First-principles data

Bi4InSe7 (#164); r2SCAN+rVV10; CIE 1976 lightness: 74; CIELAB a*: 0.00; color parameter b*: -8; C* value in CIELAB color space: 8
CaIn2Sn6 (#12); DFT-r2SCAN; CIE 1976 lightness: 92; CIELAB a*: 0.00; color parameter b*: 1; C* value in CIELAB color space: 1
CaRuIrP2 (I-4m2); DFT-r2SCAN; CIE 1976 lightness: 75; CIELAB a*: -1; color parameter b*: 6; C* value in CIELAB color space: 6
Sr3Zn2Ga4 (C2/m); DFT-r2SCAN; CIE 1976 lightness: 76; CIELAB a*: 3; color parameter b*: 27; C* value in CIELAB color space: 27
CrPt2Zn (#139); DFT-r2SCAN; CIE 1976 lightness: 85; CIELAB a*: 0.00; color parameter b*: 5; C* value in CIELAB color space: 5
Zr4IrAu (#123); DFT-r2SCAN; CIE 1976 lightness: 81; CIELAB a*: -1; color parameter b*: 1; C* value in CIELAB color space: 1
La2Cu3GaAl4 (#115); DFT-r2SCAN; CIE 1976 lightness: 78; CIELAB a*: 2; color parameter b*: -2; C* value in CIELAB color space: 3
Ti2NiGa3 (Pmm2); DFT-r2SCAN; CIE 1976 lightness: 74; CIELAB a*: 2; color parameter b*: 0.00; C* value in CIELAB color space: 2
Pd3Ag4 (#12); DFT-r2SCAN; CIE 1976 lightness: 82; CIELAB a*: 0.00; color parameter b*: 5; C* value in CIELAB color space: 5
La2Sc2Ge2H (#139); DFT-r2SCAN; CIE 1976 lightness: 73; CIELAB a*: 1; color parameter b*: 4; C* value in CIELAB color space: 4
Fe2NiIr (Cmmm); DFT-r2SCAN; CIE 1976 lightness: 85; CIELAB a*: -2; color parameter b*: 1; C* value in CIELAB color space: 3
Dy2Ni2Al (#71); DFT-r2SCAN; CIE 1976 lightness: 79; CIELAB a*: 0.00; color parameter b*: 2; C* value in CIELAB color space: 2
NdNi4Si (#65); DFT-r2SCAN; CIE 1976 lightness: 82; CIELAB a*: 1; color parameter b*: 6; C* value in CIELAB color space: 6
SnSbAs (#156); r2SCAN+rVV10; CIE 1976 lightness: 96; CIELAB a*: 0.00; color parameter b*: 0.00; C* value in CIELAB color space: 0.00
LaCuAu4Al2 (#166); DFT-r2SCAN; CIE 1976 lightness: 86; CIELAB a*: -2; color parameter b*: 14; C* value in CIELAB color space: 14
Ca5Al (Cmmm); DFT-r2SCAN; CIE 1976 lightness: 85; CIELAB a*: -4; color parameter b*: 11; C* value in CIELAB color space: 12
SrPtGa2Si (#44); DFT-r2SCAN; CIE 1976 lightness: 77; CIELAB a*: -4; color parameter b*: -3; C* value in CIELAB color space: 5
Ca12Cu6Al (#204); DFT-r2SCAN; CIE 1976 lightness: 85; CIELAB a*: -6; color parameter b*: 12; C* value in CIELAB color space: 14
Ta4C2SbP (#187); DFT-r2SCAN; CIE 1976 lightness: 79; CIELAB a*: 0.00; color parameter b*: 2; C* value in CIELAB color space: 2
TiSe2 (R-3m); r2SCAN+rVV10; CIE 1976 lightness: 62; CIELAB a*: 19; color parameter b*: 8; C* value in CIELAB color space: 21
Pd2InGa2 (P-3m1); DFT-r2SCAN; CIE 1976 lightness: 81; CIELAB a*: -2; color parameter b*: 2; C* value in CIELAB color space: 3
Zr2Cu2In (#127); DFT-r2SCAN; CIE 1976 lightness: 79; CIELAB a*: -2; color parameter b*: 4; C* value in CIELAB color space: 4
tricopper silicide (#221); DFT-r2SCAN; CIE 1976 lightness: 90; CIELAB a*: -2; color parameter b*: 20; C* value in CIELAB color space: 20
Y4Ga5Si2 (#10); DFT-r2SCAN; CIE 1976 lightness: 76; CIELAB a*: 2; color parameter b*: -1; C* value in CIELAB color space: 2